CdZnO2 in R3m, #160 | PBEsol (remark: without LO-TO splitting) | highest phonon wavenumber at q = 0 (without LO–TO splitting) 540 cm^-1
ScLuO3 in P3m1, #156, external pressure of 10 GPa | SevenNet-0 (machine-learned potential) (remark: without LO-TO splitting) | highest phonon wavenumber at q = 0 (without LO–TO splitting) 578 cm^-1